Computed values

formula & space group & case & theory & remark & result \\
\hline
Ba3Sb2P & P-62m & - & MACE-MPA-0 (machine-learned potential) & - & bulk modulus K 31 GPa \\
MnAl & Pm-3m & Re substituting for Al, 1 in 16 & r2SCAN & - & density of states N(E) averaged over approximately E_F ± 0.4 eV 0.486 states/eV per atom; spin polarization ratio near the Fermi energy -39.11 %; largest atomic spin magnetic moment 3.496 Bohr magnetons \\
Bi2SnBa2 & P4/mbm & (100) surface plane, 21.0 Å thick film & PBEsol & doubtful: the reference from which the result counts may be unsound & surface energy γ 0.40 J m-2 \\
Li2TeCl6 & P-31m & - & rVV10 & - & volume 23.2 Å^3/atom \\
KMgSbCl6 & P312 & Ge substituting for Sb, 25% Ge & HLE16 & - & theoretical maximum bandgap in the neighbourhood of the Fermi energy 2.358 eV; theoretical energy gap between occupied and unoccupied states 0.612 eV \\
NbTi2Ge & P2_1/m & - & HSE06 & - & formation energy from the elements -0.42 eV atom⁻¹ \\
OsRb2F6 & Fm-3m & neutral Os vacancy, relative to the pure elements, supercell of 36 atoms & r²SCAN+D3(BJ)-ATM & doubtful: it includes the strain energy of another functional's geometry & E_f 5.01 eV \\
Zr4GaPN2 & P-6m2 & (11-20) surface, 8.3 Å film & HSE06 & - & theoretical energy gap 0.00 eV \\
AuScMg & P-62m & Ag replacing Au (next to 3 Mg and 6 Sc), 1/9 substitution & r²SCAN-L & - & density of states N(E) averaged over approximately E_F ± 0.4 eV 0.828 states/eV per atom \\
Ag2ZnGeSe4 & C2 & - & PET-MAD-S 1.6 (machine-learned potential) & - & volume 24.8 Å^3/atom \\
Cd2Sn3ZnO6 & Cm & neutral Zn interstitial, 24-atom cell & r²SCANh & - & theoretical maximum bandgap in the neighbourhood of the Fermi energy 1.586 eV; theoretical energy gap between occupied and unoccupied states 1.586 eV \\
Mo2TaCN2 & P-6m2 & (11-20) surface plane, 4.3 Å thick film & PBEsol & - & surface energy γ 3.30 J m-2 \\